r²SCAN+U predicts that KLaBiFeO6 [#15] has a calculated energy band gap of 0.98 eV.

DD-RSH-CAM with spin-orbit coupling predicts that SrMgZnN2 [#156] has a calculated energy band gap of 2.62 eV.